Calculated properties

non-crystalline InGaZnO$_4$ formed by cooling at 270 kelvin per picosecond, O atom (bonded to 2 Ga and 2 Zn; to 2 Ga and 1 Zn without the defect; 2.56 Å from the defect) at an O vacancy holding one H (charge -1; as H on metal; the missing O was bonded to 1 In and 2 Ga; nearest metals Ga at 1.7 Å, Ga at 1.8 Å, In at 2.5 Å, Ga at 3.4 Å and Zn at 3.4 Å) by r2SCAN meta-GGA (remark: not checked against measurements; a learned potential made the glass; metals trap two of the electrons, and in HSE06 such forms are almost never as stable as charge +1; includes a lasting rearrangement of the glass; without the cell's charged background, about 0.2 eV higher per unit of positive charge; with the core hole its sign may differ) -> initial-state oxygen 1s core-electron binding energy minus its mean value in the film without defects -0.18 eV, change in the atom's initial-state O 1s binding energy on introducing the defect 0.23 eV
In$_2$O$_3$ (amorphous), O atom (bonded to 4 In; to 3 In without the defect; 3.51 Å from the defect) at interstitial H (charge -1; as a hydroxyl; nearest metals In at 2.7 Å, In at 2.9 Å, In at 2.9 Å, In at 3.0 Å and In at 3.2 Å) by r2SCAN meta-GGA (remark: not checked against measurements; a learned potential made the glass; the structure isn't a minimum in HSE06; it may ionize in a larger cell; metals trap two of the electrons, and in HSE06 such forms are almost never as stable as charge +1; includes a lasting rearrangement of the glass; without the cell's charged background, about 0.2 eV higher per unit of positive charge; with the core hole its sign may differ) -> initial-state oxygen 1s core-electron binding energy minus its mean value in the film without defects 0.11 eV, change in the atom's initial-state O 1s binding energy on introducing the defect 0.11 eV